At the r²SCAN shifted to the HSE06 gap level, CaSb3F15 (P212121, No. 19) shows a refractive index for 589 nm light polarised parallel to the a-axis of 1.47, a real part of the refractive index for E ∥ b at 589 nm of 1.47 and an index of refraction for c-polarized light (589 nm) of 1.46. At the r²SCAN level, Li3Cu2W4O16 (P1, No. 1) shows an avg. Bader charge (Li) of 0.91 e, an avg. Bader charge (Cu) of 1.38 e, an avg. Bader charge (W) of 3.09 e and an avg. Bader charge (O) of -1.12 e.